First-principles data

PBE0 run on alpha-quartz SiO2 in P3221, Al on Si's site next to Mg on Si's site (remark: the host may rearrange around Al_Si–Mg_Si(0); the host may rearrange around Mg_Si(0)) finished: binding energy of the complex (Al_Si⁰ + Mg_Si⁰ -> (Al_Si–Mg_Si)⁰, > 0 is attractive) = 1.99 eV